DFT results

HfZrCN (R3m, no. 160) (+2% biaxial strain parallel to (0001)) was studied in DFT-PBE, where its lattice parameter a equals 3.335 Å, its unit-cell parameter c equals 15.85 Å, its density equals 9.651 g/cm3, its mean NN distance equals 2.323 Å, its shortest Hf–neighbor distance in the first coordination shell equals 2.313 Å and its longest Hf bond length in the first coordination shell equals 2.326 Å.

TaHf5 (P-62m, no. 189) was studied in DFT (LDA), where its average DOS within approximately ±0.2 eV of the Fermi level equals 1.218 states/eV per atom.

Within DFT (LDA), Mo5Ge3 (I4/mcm, no. 140) is found to have a computed band gap of 0.00 eV. When it is measured, the band gap is 0 eV (metallic, no gap).

Within DFT-PBEsol, La3In (P63/mmc) is found to have a lattice parameter a of 7.155 Å, a unit-cell parameter c of 5.559 Å, a density of 7.163 g/cm3, a mean NN distance of 3.323 Å, a shortest La–neighbor distance in the first coordination shell of 3.307 Å and a longest La bond length in the first coordination shell of 3.848 Å.